At the MACE-MPA-0 (machine-learned potential) level, Ge3Ni2Pt2Si [Pm] shows a formation energy of -0.43 eV/atom.